DFT results

Calculations on CoPd2 (Immm) with SevenNet-0 (machine-learned potential) (remark: without LO-TO splitting) yield a maximum zone-center phonon frequency (no LO-TO splitting) of 187 1/cm.
With CHGNet 0.3.0 (machine-learned potential), we obtain for CuCr2IO6 (R3) (remark: without LO-TO splitting) a maximum zone-center phonon frequency (no LO-TO splitting) of 556 1/cm.